With PBEsol on r2SCAN+rVV10 geometries, we obtain for a nonpolar o-phase (Pbcn) ZrO2 (110) film with 4 layers of metal ions and vacuum on both sides (indexed on a 5.0 × 5.6 × 5.2 Å cell, with 3 H2O taken up on each face per 39 Å² cell) (remark: not checked against measurements; the Pbcn crystal isn't quite a minimum; it may have no barrier to the lower form; some molecules are loosely bound and turn easily; sensitive to the arrangement of H; only metastable) an absolute vacuum-level difference between the two surfaces of 0.00 eV. With LDA on r2SCAN+rVV10 geometries, we obtain for an isolated slab with 6 metal-atom layers built from bulk ferroelectric Pca21 HfO2 in the (100) orientation (polar axis c, with 2 HCl taken up on each face per 25 Å² cell) (remark: not checked against measurements; sensitive to the arrangement of H) an absolute vacuum-level difference between the two surfaces of 0.00 eV. With PBEsol on r2SCAN+rVV10 geometries, we obtain for a nonpolar o-phase (Pbcn) Hf0.5Zr0.5O2 (111) film with 5 layers of metal ions and vacuum on both sides (indexed on a 4.9 × 5.7 × 5.2 Å cell, Hf and Zr in alternate planes, with 4 H2O taken up on each face per 48 Å² cell) (remark: not checked against measurements; some molecules are loosely bound and turn easily; sensitive to the arrangement of H) an absolute vacuum-level difference between the two surfaces of 0.74 eV.